DFT results

[r2SCAN on r2SCAN+rVV10 geometries] β-Si3N4(10-10) slab terminated by 4.5 NH2 and 4.5 NH per square nanometer of surface, surface N atom (bonded to 2 H and Si, and to Hf of the adsorbate; donating an H bond to Cl, donating an H bond to N; level with the adsorbate-free surface's top heavy atom; one of 2 alike) beside intact adsorbed HfCl4, at a coverage of 0.76/nm²: Bader charge of N (ground state) = -1.68 e, Bader charge of N (with the core hole, counting its charge) = -1.50 e